First-principles data

monoclinic CuCd2TeO6 (C2/m) by r2SCAN -> spacing between the uppermost valence band and the next one of like spin 0.22 eV
La2Co2O3Se2 (I4/mmm) by r2SCAN -> spacing between the uppermost valence band and the next one of like spin 0.25 eV
monoclinic CsRbMoSeS2 (C2/m) by r2SCAN+rVV10 -> spacing between the uppermost valence band and the next one of like spin 1.17 eV
tetragonal K2PaBr2Cl4 (I4/mmm) by r2SCAN+rVV10 -> spacing between the uppermost valence band and the next one of like spin 2.81 eV, depth of the opposite-spin valence-band top below the VBM 2.84 eV
NaTc2Br8 (P-1) by r2SCAN+rVV10 -> spacing between the uppermost valence band and the next one of like spin 0.74 eV
triclinic C30H30CoF6N6O2 (P-1) by r2SCAN+rVV10 -> spacing between the uppermost valence band and the next one of like spin 0.11 eV, depth of the opposite-spin valence-band top below the VBM 0.33 eV
monoclinic RbPuO3Cl (P2_1/m) by r2SCAN -> spacing between the uppermost valence band and the next one of like spin 0.14 eV
NaPr2IrO6 (P21/c) by r2SCAN -> spacing between the uppermost valence band and the next one of like spin 0.00 eV
Ba8Mn8O21 (Pm) by r2SCAN+U -> spacing between the uppermost valence band and the next one of like spin 0.15 eV
monoclinic Li4PtIrO6 (C2) by r2SCAN -> spacing between the uppermost valence band and the next one of like spin 0.08 eV
K2NiCl4 (I4/mmm) by r2SCAN+U+rVV10 -> spacing between the uppermost valence band and the next one of like spin 0.00 eV
Na2HgMnI6 (R3) by r2SCAN+U+rVV10 -> spacing between the uppermost valence band and the next one of like spin 0.00 eV
monoclinic Cs2CaFeI6 (C2/m) by r2SCAN+U+rVV10 -> spacing between the uppermost valence band and the next one of like spin 0.01 eV
monoclinic Sr2ErRuO6 (P2_1/c) by r2SCAN -> spacing between the uppermost valence band and the next one of like spin 0.16 eV
orthorhombic Sr4TaVO8 (Cmmm) by r2SCAN+U -> spacing between the uppermost valence band and the next one of like spin 0.14 eV
hexagonal Y3MnGaS7 (P6_3) by r2SCAN -> spacing between the uppermost valence band and the next one of like spin 0.00 eV